Relaxed structures from a DFT study of these cases:
- the reaction Zr(acnac)2* + F* + Hacnac(g) → Zr(acnac)3* + HF(g) (acnac = 4-iminopent-2-en-2-olate) at a top Zr atom (originally bonded to 6 F) on β-ZrF4(100)
- the reaction Zr(acnac)3* + F* → Zr vacancy + ZrF(acnac)3(g) (acnac = 4-iminopent-2-en-2-olate) at a top Zr atom (originally bonded to 6 F) on β-ZrF4(100)
- the reaction Zr* + 4 F* → Zr vacancy + ZrF4(g) at a top Zr atom (originally bonded to 6 F) on β-ZrF4(100)
- the reaction Zr* + 4 F* + 3 Hacnac(g) → Zr vacancy + ZrF(acnac)3(g) + 3 HF(g) (acnac = 4-iminopent-2-en-2-olate) at a top Zr atom (originally bonded to 6 F) on β-ZrF4(100)
- the etch reaction ZrF4(s) + 3 Hacnac(g) → ZrF(acnac)3(g) + 3 HF(g) (acnac = 4-iminopent-2-en-2-olate) of bulk ZrF4 (C2/c)
- a top Zr atom (originally bonded to 6 F) carrying 2 acnac (the surface has 2 F fewer; acnac = 4-iminopent-2-en-2-olate) on β-ZrF4(100)
- a top Zr atom (originally bonded to 6 F) carrying 3 acnac (the surface has 3 F fewer; acnac = 4-iminopent-2-en-2-olate) on β-ZrF4(100)

They can include metastable forms and reference structures, such as a clean host or a free molecule. Learned potentials proposed many of the starting structures, and made any amorphous part.

A slab (C15F125H24N3O3Zr32), relaxed in r2SCAN+rVV10 with the first 54 atoms held:
202
Lattice="12.5928 0 0 3.1541 12.1914 0 0 0 32.5" pbc="T T F"
F 8.293 0.229 6.013
F 3.203 1.425 6
F 3.574 6.325 6.014
F 11.076 7.521 6
F 10.513 4.226 6.604
F 6.764 6.041 6.618
F 5.794 10.322 6.604
F 14.638 12.137 6.618
F 1.495 4.386 6.896
F 9.369 10.482 6.896
F 5.878 0.895 7.079
F 13.751 6.991 7.079
F 4.005 3.724 7.285
F 11.879 9.819 7.285
Zr 4.113 1.719 7.613
Zr 2.83 5.574 7.57
Zr 11.987 7.815 7.613
Zr 10.704 11.67 7.57
F 10.845 2.102 8.087
F 6.126 8.197 8.088
F 8.74 5.354 8.188
F 4.021 11.45 8.188
F 11.486 5.972 8.32
F 6.767 12.068 8.32
F 4.787 5.819 8.4
F 12.66 11.915 8.4
Zr 11.532 0.152 8.48
Zr 10.416 4.125 8.471
Zr 6.812 6.248 8.48
Zr 5.697 10.221 8.471
F 7.436 0.999 9.049
F 2.662 2.151 9
F 2.717 7.094 9.049
F 10.536 8.247 9.001
F 0.376 1.393 9.327
F 5.309 2.244 9.284
F 8.855 3.015 9.265
F 12.305 3.808 9.312
F 6.688 4.335 9.289
F 8.249 7.488 9.327
F 13.182 8.34 9.285
F 4.135 9.111 9.265
F 7.586 9.904 9.312
F 14.561 10.431 9.289
F 2.225 4.56 9.396
F 10.1 10.656 9.396
F 10.72 0.757 10.428
Zr 7.088 2.545 10.386
Zr 1.327 2.974 10.4
F 10.132 5.055 10.414
F 6.001 6.853 10.428
Zr 2.369 8.641 10.386
Zr 9.201 9.069 10.4
F 5.413 11.15 10.414
F 6.22 0.943 11.43
F 1.834 1.196 11.449
F 8.036 4.06 11.444
F 11.02 9.476 11.406
F 8.646 1.651 11.489
F 3.075 3.34 11.523
F 14.052 7.065 11.467
F 9.73 7.298 11.45
F 3.911 7.729 11.494
F 13.493 9.579 11.529
F 3.307 10.151 11.455
F 12.28 2.462 11.567
F 5.63 3.461 11.585
F 13.392 4.639 11.551
F 7.576 8.546 11.575
F 8.692 10.73 11.554
Zr 9.385 5.392 12.329
Zr 4.664 11.486 12.338
F 12.22 0.107 12.356
Zr 10.611 1.476 12.378
F 10.303 3.503 12.393
F 7.49 6.187 12.354
Zr 5.883 7.546 12.378
F 5.574 9.566 12.362
F 5.072 5.668 12.767
F 11.397 5.685 12.802
F 6.663 11.775 12.773
F 12.98 11.797 12.762
F 4.573 1.775 13.098
Zr 12.185 9.919 13.115
F 10.594 11.34 13.132
Zr 8.684 12.103 13.146
Zr 4.261 3.795 13.213
F 2.676 5.144 13.162
Zr 13.406 5.962 13.181
F 12.475 7.891 13.261
F 10.4 9.003 13.734
F 2.219 7.349 13.947
F 1.485 0.653 13.985
F 6.868 1.309 13.985
F 9.265 1.842 13.967
F 8.575 4.334 13.979
F 9.383 6.716 13.959
F 4.61 7.875 13.997
F 14.133 9.754 13.98
F 8.325 10.232 14.048
F 3.928 10.429 13.99
F 11.772 1.828 14.122
F 6.151 3.66 14.114
F 13.103 3.967 14.084
F 7.141 7.947 14.084
F 2.709 2.801 14.21
Zr 8.934 8.456 15.036
F 4.865 0.279 15.104
Zr 7.78 2.774 15.118
F 12.897 6.201 15.14
Zr 3.085 8.853 15.099
F 12.087 10.615 15.09
F 4.117 4.641 15.17
Zr 0.922 2.19 15.262
F 10.811 7.777 15.81
F 9.508 3.236 16.142
F 13.908 8.332 16.148
F 4.863 9.297 16.071
F 8.296 0.96 16.157
F 9.873 10.041 16.161
F 12.703 0.663 16.348
F 2.589 1.306 16.304
F 6.107 2.286 16.328
F 7.381 4.48 16.347
F 3.456 7.006 16.289
F 7.581 9.245 16.35
F 1.786 3.817 16.383
F 8.549 6.926 16.401
F 15.241 10.331 16.424
F 12.048 3.028 16.596
F 6.033 7.4 16.839
F 11.234 5.537 16.86
Zr 12.384 7.266 16.98
Zr 11.338 11.261 17.007
Zr 4.525 1.089 17.059
Zr 3.265 5.077 17.085
F 6.979 11.366 17.249
F 13.331 11.765 17.306
F 3.958 3.084 17.389
F 11.99 9.309 17.442
F 9.475 12.176 17.361
F 5.286 5.223 17.519
F 14.003 6.069 17.483
Zr 10.621 3.815 17.843
Zr 7.183 6.018 17.754
Zr 6.082 9.447 17.779
F 4.659 10.954 17.817
F 9.094 5.146 18.242
Zr 15.287 11.571 18.299
H 3.601 8.78 18.351
F 9.582 2.455 18.708
F 7.444 7.93 18.658
F 11.93 7.122 18.822
N 4.431 8.452 18.848
O 12.897 1.214 18.857
O 14.534 9.673 18.861
F 11.252 11.302 18.935
F 4.525 1.076 18.967
F 3.218 5.133 18.989
F 11.8 4.227 19.276
H 7.79 10.389 19.42
H 1.66 3.397 19.466
F 6.901 5.455 19.552
N 6.798 10.314 19.665
H 12.889 11.946 19.724
N 10.687 0.099 19.815
C 14.336 8.965 19.941
H 12.222 9.256 19.909
C 13.006 1.782 20.029
C 4.042 8.012 20.025
H 2.521 1.986 20.066
O 3.781 11.097 20.099
C 1.634 2.607 20.217
C 2.696 8.12 20.469
C 13.023 9.144 20.634
H 6.05 7.642 20.677
C 10.822 0.974 20.775
H 4.936 6.286 20.838
C 5.029 7.372 20.937
C 6.675 10.672 20.931
C 12.034 1.672 20.992
H 1.669 3.068 21.202
H 13.052 10.061 21.23
H 8.359 11.921 21.231
H 12.807 8.305 21.293
C 4.16 10.934 21.294
H 8.798 0.659 21.436
H 2.431 7.58 21.369
H 8.708 10.209 21.47
H 9.387 2.324 21.587
C 7.964 10.989 21.646
C 9.665 1.273 21.68
C 5.495 10.783 21.684
H 12.126 2.28 21.882
H 4.823 7.637 21.974
H 14.732 11.068 22.017
C 3.14 10.934 22.411
H 9.949 1.101 22.721
H 7.823 11.12 22.716
H 5.651 10.835 22.755
H 3.189 9.987 22.952
H 3.356 11.734 23.12

A slab (C15F125H24N3O3Zr32), relaxed in r2SCAN+rVV10 with the first 54 atoms held:
202
Lattice="12.5928 0 0 3.1541 12.1914 0 0 0 32.5" pbc="T T F"
F 8.293 0.229 6.013
F 3.203 1.425 6
F 3.574 6.325 6.014
F 11.076 7.521 6
F 10.513 4.226 6.604
F 6.764 6.041 6.618
F 5.794 10.322 6.604
F 14.638 12.137 6.618
F 1.495 4.386 6.896
F 9.369 10.482 6.896
F 5.878 0.895 7.079
F 13.751 6.991 7.079
F 4.005 3.724 7.285
F 11.879 9.819 7.285
Zr 4.113 1.719 7.613
Zr 2.83 5.574 7.57
Zr 11.987 7.815 7.613
Zr 10.704 11.67 7.57
F 10.845 2.102 8.087
F 6.126 8.197 8.088
F 8.74 5.354 8.188
F 4.021 11.45 8.188
F 11.486 5.972 8.32
F 6.767 12.068 8.32
F 4.787 5.819 8.4
F 12.66 11.915 8.4
Zr 11.532 0.152 8.48
Zr 10.416 4.125 8.471
Zr 6.812 6.248 8.48
Zr 5.697 10.221 8.471
F 7.436 0.999 9.049
F 2.662 2.151 9
F 2.717 7.094 9.049
F 10.536 8.247 9.001
F 0.376 1.393 9.327
F 5.309 2.244 9.284
F 8.855 3.015 9.265
F 12.305 3.808 9.312
F 6.688 4.335 9.289
F 8.249 7.488 9.327
F 13.182 8.34 9.285
F 4.135 9.111 9.265
F 7.586 9.904 9.312
F 14.561 10.431 9.289
F 2.225 4.56 9.396
F 10.1 10.656 9.396
F 10.72 0.757 10.428
Zr 7.088 2.545 10.386
Zr 1.327 2.974 10.4
F 10.132 5.055 10.414
F 6.001 6.853 10.428
Zr 2.369 8.641 10.386
Zr 9.201 9.069 10.4
F 5.413 11.15 10.414
F 6.22 0.946 11.443
F 8.026 4.069 11.441
F 9.717 7.292 11.444
F 1.823 1.191 11.467
F 8.642 1.65 11.487
F 3.089 3.319 11.5
F 13.394 4.639 11.547
F 14.114 7.051 11.464
F 3.926 7.738 11.478
F 10.953 9.446 11.509
F 13.484 9.588 11.529
F 3.305 10.152 11.462
F 8.671 10.75 11.534
F 12.276 2.466 11.561
F 5.62 3.46 11.567
F 7.569 8.559 11.563
Zr 9.382 5.402 12.332
F 12.214 0.099 12.372
Zr 10.617 1.467 12.366
F 10.284 3.49 12.394
F 7.497 6.212 12.366
Zr 5.875 7.558 12.376
F 5.572 9.579 12.369
Zr 4.662 11.48 12.355
F 12.968 11.781 12.749
F 5.105 5.667 12.763
F 11.387 5.672 12.774
F 6.667 11.767 12.801
F 4.597 1.773 13.148
F 2.707 5.177 13.093
F 12.487 7.875 13.098
Zr 8.688 12.081 13.143
Zr 4.276 3.806 13.179
Zr 13.404 5.977 13.173
Zr 12.195 9.903 13.164
F 10.569 11.258 13.165
F 1.491 0.631 14.018
F 6.915 1.254 13.969
F 9.296 1.79 13.956
F 8.553 4.348 13.963
F 9.38 6.769 13.967
F 4.543 7.873 13.963
F 14.108 9.692 14.034
F 8.388 10.144 14.022
F 3.92 10.417 14.013
F 11.821 1.861 14.091
F 2.675 2.831 14.122
F 6.18 3.635 14.083
F 13.14 4.084 14.102
F 2.14 7.273 14.111
F 7.078 8.005 14.073
F 10.597 8.918 14.099
F 4.893 0.189 15.1
Zr 7.819 2.736 15.081
F 4.139 4.65 15.129
F 12.585 6.342 15.078
Zr 8.849 8.435 15.131
F 12.114 10.718 15.116
Zr 0.951 2.249 15.229
Zr 3.106 8.863 15.189
F 9.614 3.305 15.947
F 4.97 9.195 16.092
F 8.368 1 16.22
F 6.108 2.234 16.204
F 7.994 6.798 16.164
F 9.833 10.039 16.221
F 2.675 1.426 16.282
F 3.504 7.06 16.297
F 10.39 7.548 16.3
F 13.9 8.315 16.276
F 12.133 3.118 16.409
F 1.894 3.829 16.356
F 7.38 4.289 16.444
F 0.25 0.731 16.464
F 7.517 9.194 16.506
F 2.749 10.336 16.459
Zr 4.587 1.115 17.027
Zr 3.322 5.131 17.041
Zr 12.313 7.202 16.99
Zr 11.347 11.254 17.023
F 11.468 5.327 17.119
F 6.895 11.461 17.234
F 5.359 5.662 17.296
F 6.341 0.019 17.358
F 4.139 3.198 17.389
F 14.032 6.044 17.391
F 11.945 9.245 17.389
F 13.367 11.548 17.356
Zr 10.528 3.582 17.802
Zr 7.317 5.763 17.875
Zr 5.983 9.633 17.922
F 10.931 1.601 17.972
F 4.565 11.147 18.011
F 9.276 5.438 18.16
F 8.768 3 18.406
F 7.029 7.673 18.432
H 14.197 9.447 18.393
Zr 15.22 11.999 18.389
H 1.745 1.668 18.464
F 4.595 8.499 18.614
F 4.53 1.109 18.926
F 3.344 5.2 18.938
F 12.02 7.128 18.878
N 0.893 1.817 19.004
O 11.285 11.228 18.982
N 14.699 9.983 19.094
H 1.962 7.367 19.304
H 10.391 8.782 19.499
O 11.306 3.817 19.584
F 6.908 5.072 19.592
F 6.764 10.122 19.602
H 3.291 2.658 19.723
C 1.179 2.419 20.114
C 11.34 10.576 20.122
N 10.638 0.309 20.17
C 14.977 9.279 20.168
H 9.298 9.991 20.175
O 3.676 11.803 20.23
C 14.51 7.865 20.269
C 10.285 9.532 20.285
H 11.142 1.137 20.499
C 2.58 2.727 20.538
H 13.47 7.845 20.604
C 11.659 3.536 20.816
H 2.645 3.713 20.995
H 2.528 7.3 20.97
C 12.776 2.818 21.093
C 12.214 10.893 21.116
C 3.781 10.986 21.211
C 13.137 11.995 21.169
H 2.869 1.986 21.292
H 10.349 9.036 21.251
C 3.119 9.783 21.26
H 9.744 3.763 21.702
H 10.743 5.205 21.746
C 10.766 4.119 21.86
H 5.732 11.474 21.858
H 13.086 2.781 22.132
H 3.291 9.126 22.101
H 12.056 10.376 22.055
C 4.729 11.411 22.289
C 10.125 0.42 22.539
H 1.306 0.216 22.646
H 10.953 1.128 22.574
H 9.201 0.933 22.818
H 11.092 3.865 22.867
H 4.741 10.713 23.123
H 13.447 11.829 23.281

A slab (C15F125H24N3O3Zr32), relaxed in r2SCAN+rVV10 with the first 54 atoms held:
202
Lattice="12.5928 0 0 3.1541 12.1914 0 0 0 32.5" pbc="T T F"
F 8.293 0.229 6.013
F 3.203 1.425 6
F 3.574 6.325 6.014
F 11.076 7.521 6
F 10.513 4.226 6.604
F 6.764 6.041 6.618
F 5.794 10.322 6.604
F 14.638 12.137 6.618
F 1.495 4.386 6.896
F 9.369 10.482 6.896
F 5.878 0.895 7.079
F 13.751 6.991 7.079
F 4.005 3.724 7.285
F 11.879 9.819 7.285
Zr 4.113 1.719 7.613
Zr 2.83 5.574 7.57
Zr 11.987 7.815 7.613
Zr 10.704 11.67 7.57
F 10.845 2.102 8.087
F 6.126 8.197 8.088
F 8.74 5.354 8.188
F 4.021 11.45 8.188
F 11.486 5.972 8.32
F 6.767 12.068 8.32
F 4.787 5.819 8.4
F 12.66 11.915 8.4
Zr 11.532 0.152 8.48
Zr 10.416 4.125 8.471
Zr 6.812 6.248 8.48
Zr 5.697 10.221 8.471
F 7.436 0.999 9.049
F 2.662 2.151 9
F 2.717 7.094 9.049
F 10.536 8.247 9.001
F 0.376 1.393 9.327
F 5.309 2.244 9.284
F 8.855 3.015 9.265
F 12.305 3.808 9.312
F 6.688 4.335 9.289
F 8.249 7.488 9.327
F 13.182 8.34 9.285
F 4.135 9.111 9.265
F 7.586 9.904 9.312
F 14.561 10.431 9.289
F 2.225 4.56 9.396
F 10.1 10.656 9.396
F 10.72 0.757 10.428
Zr 7.088 2.545 10.386
Zr 1.327 2.974 10.4
F 10.132 5.055 10.414
F 6.001 6.853 10.428
Zr 2.369 8.641 10.386
Zr 9.201 9.069 10.4
F 5.413 11.15 10.414
F 6.213 0.946 11.433
F 8.035 4.06 11.445
F 9.732 7.297 11.44
F 11.009 9.475 11.429
F 1.829 1.194 11.452
F 8.645 1.649 11.484
F 3.078 3.332 11.517
F 13.389 4.636 11.548
F 14.054 7.06 11.457
F 3.91 7.733 11.497
F 13.494 9.574 11.537
F 3.306 10.155 11.45
F 8.687 10.735 11.549
F 12.28 2.462 11.571
F 5.627 3.457 11.585
F 7.578 8.546 11.58
Zr 9.386 5.398 12.329
Zr 4.66 11.483 12.339
F 12.215 0.106 12.361
Zr 10.61 1.476 12.375
F 10.302 3.502 12.395
F 7.489 6.19 12.356
Zr 5.882 7.546 12.38
F 5.574 9.567 12.361
F 5.069 5.669 12.758
F 11.4 5.684 12.799
F 6.659 11.78 12.776
F 12.975 11.793 12.751
F 4.575 1.773 13.127
F 2.674 5.145 13.141
Zr 12.191 9.919 13.131
F 10.587 11.33 13.142
Zr 8.682 12.094 13.146
Zr 4.261 3.796 13.206
Zr 13.412 5.971 13.169
F 12.479 7.889 13.245
F 10.432 9.006 13.799
F 9.386 6.743 13.936
F 1.474 0.648 13.99
F 6.871 1.304 13.973
F 9.264 1.828 13.955
F 8.573 4.342 13.976
F 2.223 7.353 13.953
F 4.613 7.875 14.005
F 14.132 9.747 14.005
F 8.307 10.203 14.029
F 3.921 10.423 13.987
F 11.769 1.823 14.135
F 6.155 3.668 14.108
F 13.091 3.971 14.088
F 7.121 7.948 14.095
F 2.689 2.806 14.192
F 4.889 0.23 15.111
Zr 7.781 2.768 15.102
F 4.104 4.651 15.141
F 12.891 6.224 15.123
Zr 8.905 8.461 15.055
Zr 3.108 8.85 15.129
F 12.107 10.654 15.098
Zr 0.923 2.199 15.253
F 10.738 7.759 15.884
F 9.547 3.23 16.084
F 4.9 9.347 16.071
F 9.873 10.091 16.13
F 8.308 0.974 16.166
F 13.908 8.34 16.161
F 2.582 1.3 16.276
F 6.09 2.259 16.29
F 8.463 6.86 16.317
F 3.458 7.007 16.278
F 12.714 0.638 16.379
F 1.766 3.83 16.363
F 7.407 4.408 16.369
F 7.617 9.219 16.445
F 2.685 10.33 16.453
F 12.061 2.981 16.63
F 11.276 5.495 16.807
F 5.991 7.389 16.893
Zr 12.379 7.255 16.958
Zr 11.331 11.279 16.997
Zr 4.515 1.076 17.051
Zr 3.261 5.079 17.066
F 3.929 3.091 17.333
F 6.975 11.385 17.315
F 13.356 11.736 17.315
F 6.343 0.002 17.418
F 11.968 9.307 17.422
F 5.287 5.187 17.452
F 13.994 6.062 17.48
Zr 10.597 3.819 17.81
Zr 7.175 5.97 17.752
Zr 6.046 9.374 17.852
F 4.691 10.973 17.948
F 9.136 5.203 18.208
Zr 15.374 11.616 18.256
F 9.511 2.479 18.655
F 7.46 7.778 18.705
F 11.881 7.093 18.786
H 13.346 9.975 18.822
O 0.496 1.203 18.879
F 4.538 1.207 18.949
O 4.503 8.435 18.855
F 11.354 11.284 18.936
F 3.265 5.194 18.967
N 14.313 9.726 19.01
F 11.757 4.208 19.267
H 1.61 3.598 19.454
F 6.916 5.21 19.486
O 6.618 10.09 19.611
H 12.986 12.116 19.679
N 10.795 0.238 19.768
H 8.853 11.371 19.81
H 2.648 2.243 19.898
C 0.558 1.858 20.001
C 4.125 8.05 20.036
C 14.317 8.881 20.022
C 1.724 2.765 20.15
H 12.178 9.084 20.277
N 3.652 11.076 20.408
H 5.288 6.323 20.461
C 2.852 8.21 20.543
C 6.859 11.032 20.484
C 10.941 1.112 20.735
C 8.316 11.247 20.749
H 6.095 7.841 20.816
C 13.043 8.683 20.801
C 5.134 7.326 20.864
H 15.369 10.83 20.853
C 12.156 1.793 20.954
H 12.867 7.633 21.029
H 1.79 3.182 21.153
H 8.718 10.354 21.238
C 5.903 11.676 21.216
C 4.5 11.382 21.342
H 8.92 0.803 21.411
H 9.468 2.484 21.427
H 8.492 12.117 21.377
H 2.676 7.696 21.48
C 9.772 1.452 21.611
H 12.225 2.456 21.805
H 13.149 9.218 21.752
H 4.81 7.235 21.898
H 3.143 0.123 21.998
H 10.049 1.375 22.664
C 4.02 11.383 22.775
H 15.524 11.368 22.837
H 1.235 0.076 23.298
H 4.42 10.511 23.299

A slab (C15F125H24N3O3Zr32), relaxed in r2SCAN+rVV10 with the first 54 atoms held:
202
Lattice="12.5928 0 0 3.1541 12.1914 0 0 0 32.5" pbc="T T F"
F 8.293 0.229 6.013
F 3.203 1.425 6
F 3.574 6.325 6.014
F 11.076 7.521 6
F 10.513 4.226 6.604
F 6.764 6.041 6.618
F 5.794 10.322 6.604
F 14.638 12.137 6.618
F 1.495 4.386 6.896
F 9.369 10.482 6.896
F 5.878 0.895 7.079
F 13.751 6.991 7.079
F 4.005 3.724 7.285
F 11.879 9.819 7.285
Zr 4.113 1.719 7.613
Zr 2.83 5.574 7.57
Zr 11.987 7.815 7.613
Zr 10.704 11.67 7.57
F 10.845 2.102 8.087
F 6.126 8.197 8.088
F 8.74 5.354 8.188
F 4.021 11.45 8.188
F 11.486 5.972 8.32
F 6.767 12.068 8.32
F 4.787 5.819 8.4
F 12.66 11.915 8.4
Zr 11.532 0.152 8.48
Zr 10.416 4.125 8.471
Zr 6.812 6.248 8.48
Zr 5.697 10.221 8.471
F 7.436 0.999 9.049
F 2.662 2.151 9
F 2.717 7.094 9.049
F 10.536 8.247 9.001
F 0.376 1.393 9.327
F 5.309 2.244 9.284
F 8.855 3.015 9.265
F 12.305 3.808 9.312
F 6.688 4.335 9.289
F 8.249 7.488 9.327
F 13.182 8.34 9.285
F 4.135 9.111 9.265
F 7.586 9.904 9.312
F 14.561 10.431 9.289
F 2.225 4.56 9.396
F 10.1 10.656 9.396
F 10.72 0.757 10.428
Zr 7.088 2.545 10.386
Zr 1.327 2.974 10.4
F 10.132 5.055 10.414
F 6.001 6.853 10.428
Zr 2.369 8.641 10.386
Zr 9.201 9.069 10.4
F 5.413 11.15 10.414
F 6.214 0.944 11.433
F 8.034 4.059 11.447
F 9.732 7.298 11.439
F 11.007 9.474 11.431
F 1.83 1.195 11.453
F 8.645 1.648 11.484
F 3.078 3.335 11.521
F 14.057 7.059 11.458
F 3.91 7.731 11.492
F 13.495 9.578 11.535
F 3.307 10.153 11.452
F 12.278 2.465 11.566
F 5.629 3.456 11.589
F 13.393 4.636 11.55
F 7.574 8.548 11.575
F 8.69 10.734 11.553
Zr 9.385 5.397 12.328
Zr 4.662 11.484 12.343
F 12.218 0.108 12.359
Zr 10.611 1.478 12.376
F 10.299 3.504 12.393
F 7.489 6.189 12.351
Zr 5.88 7.545 12.376
F 5.571 9.567 12.368
F 5.072 5.664 12.761
F 11.399 5.682 12.794
F 6.663 11.779 12.779
F 12.979 11.796 12.759
F 4.576 1.774 13.123
Zr 12.191 9.921 13.127
F 10.59 11.335 13.141
Zr 8.686 12.101 13.148
Zr 4.262 3.794 13.211
F 2.678 5.145 13.154
Zr 13.409 5.966 13.17
F 12.477 7.89 13.233
F 10.441 9.009 13.813
F 9.39 6.749 13.931
F 1.48 0.646 13.992
F 6.875 1.315 13.978
F 9.264 1.837 13.957
F 8.574 4.349 13.984
F 2.213 7.347 13.955
F 4.599 7.863 13.993
F 14.123 9.747 14.01
F 8.316 10.21 14.035
F 3.909 10.422 13.988
F 11.776 1.837 14.123
F 6.157 3.673 14.119
F 13.1 3.98 14.099
F 7.117 7.948 14.082
F 2.691 2.801 14.193
Zr 8.904 8.461 15.048
F 4.902 0.249 15.115
Zr 7.786 2.777 15.116
F 12.864 6.232 15.117
Zr 3.097 8.843 15.122
F 12.094 10.648 15.099
F 4.109 4.628 15.163
Zr 0.924 2.194 15.262
F 10.709 7.745 15.913
F 4.891 9.299 16.039
F 9.559 3.228 16.085
F 8.311 0.975 16.166
F 13.908 8.321 16.162
F 9.854 10.077 16.163
F 12.695 0.639 16.337
F 2.606 1.293 16.287
F 6.087 2.274 16.306
F 8.415 6.855 16.289
F 3.457 6.99 16.285
F 1.791 3.808 16.381
F 7.425 4.411 16.408
F 7.567 9.189 16.398
F 2.675 10.297 16.477
F 12.062 2.991 16.628
F 11.277 5.487 16.82
Zr 12.375 7.246 16.963
F 5.924 7.418 17.025
Zr 11.34 11.273 16.999
Zr 4.534 1.078 17.066
Zr 3.274 5.07 17.082
F 7.066 11.343 17.254
F 13.357 11.725 17.31
F 6.367 0.016 17.423
F 3.939 3.075 17.418
F 11.981 9.298 17.417
F 5.312 5.172 17.46
F 13.991 6.042 17.473
F 4.739 11.056 17.722
Zr 10.592 3.815 17.823
Zr 7.183 6.006 17.778
Zr 6.036 9.456 17.821
F 9.149 5.233 18.215
Zr 15.382 11.618 18.265
F 9.455 2.516 18.665
F 7.522 7.864 18.683
O 0.478 1.255 18.807
F 11.888 7.091 18.794
H 13.337 9.985 18.9
F 11.353 11.258 18.94
F 4.532 1.075 18.975
F 3.287 5.245 18.979
O 4.608 8.648 18.997
N 14.312 9.751 19.071
F 11.759 4.179 19.281
H 1.697 3.555 19.446
H 7.831 10.517 19.408
F 6.943 5.295 19.529
H 12.979 12.183 19.644
N 10.797 0.278 19.73
N 6.853 10.363 19.66
H 2.694 2.166 19.871
C 0.594 1.837 19.965
O 3.863 11.131 20.019
C 1.785 2.71 20.13
C 4.187 8.133 20.118
C 14.351 8.909 20.076
H 12.214 9.077 20.367
H 5.176 6.3 20.511
C 2.902 8.247 20.59
C 10.985 1.105 20.726
H 6.177 7.723 20.781
C 13.085 8.633 20.845
C 12.227 1.737 20.947
C 5.171 7.323 20.895
C 6.7 10.659 20.936
H 12.917 7.564 20.963
H 1.863 3.106 21.14
C 4.184 10.921 21.23
H 8.963 0.846 21.417
H 8.305 11.973 21.36
H 2.717 7.684 21.496
H 8.75 10.269 21.469
C 9.85 1.436 21.646
H 9.596 2.494 21.552
C 5.494 10.716 21.662
C 7.961 10.989 21.693
H 12.341 2.347 21.833
H 13.197 9.064 21.845
H 14.719 10.95 21.845
H 4.901 7.287 21.949
C 3.115 10.96 22.296
H 10.143 1.262 22.684
H 5.613 10.717 22.739
H 7.798 11.027 22.768
H 3.217 11.872 22.888
H 3.222 10.108 22.968
